Computed values

- KAlAs₂S₅(111̄) surface (P1, triclinic): r2SCAN surface energy 0.37 J/m²
- Li2GdSiN3 (C2/m), (11-1) surface: r2SCAN surface energy 0.82 J/m²